First-principles data

formula  space group  functional  remark  result
La4O5Te  I-4m2, No. 119  r2SCAN  -  atomic volume 20.5 Å³/atom
LiCuZnGeS4  I-4, No. 82  r2SCAN  -  K0 63 GPa
Cu2V4O11(111) surface  C2/m, No. 12  r²SCAN+U+rVV10  perhaps lowered by a distortion  γ_surf 0.61 J m⁻²
CuHf2BTe2(0001) surface  P3m1, No. 156  r2SCAN  -  γ_surf 0.66 J m⁻²